Simulation summary

When B3 AgBr (ε_biax = +1.5% in the (001) plane) is calculated with r2SCAN, the conduction-band effective mass is 0.24 m₀. As measured, unstrained AgBr (Fm-3m) has an electron mass of 0.29 m_e (weighted average over directions).

When NbNCl in Pmn21, no. 31 is calculated with LDA, the average DOS within approximately ±0.2 eV of the Fermi level is 0.392 states/eV per atom.

We ran PBE on SnSiC2 in P3m1, no. 156 and found that its unit cell dimension a is 3.350 Å, its unit-cell parameter c is 16.53 Å, its crystallographic density Dx is 5.296 g/cc and its average nearest-neighbour interatomic distance is 1.992 Å.

We ran PBE on NbTaLi2O6 in R3, no. 146 (ε_biax = +1.5% in the (0001) plane) and found that its calculated energy gap is 4.10 eV.

We ran PBEsol on Ga3Al2Sb5 in R3m and found that its cell volume per atom is 28.8 A^3/atom.

When TaGe2 in I4/mmm, no. 139 (constrained to the WGe2 lattice) is calculated with SevenNet-l3i5 (machine-learned potential), the lowest optical phonon frequency at Γ (imaginary shown as negative) is 135.2 cm⁻¹.

We ran PBE on L10 PdZn in P4/mmm and found that its directionally averaged resistivity–mean free path product is 11.39 10⁻¹⁶ Ω m², its resistivity–mean free path product in the basal plane is 15.39 10⁻¹⁶ Ω m², its ρλ along the c-axis is 7.495 10⁻¹⁶ Ω m², its Hill-averaged Poisson ratio is 0.340, its polycrystalline longitudinal elastic wave velocity vl is 4.594 km s⁻¹ and its vt (polycrystal) is 2.265 km s⁻¹.

When LaCd3 in Fm-3m (at 3 GPa) is calculated with SevenNet-l3i5 (machine-learned potential), the cell volume per atom is 24.4 A^3/atom.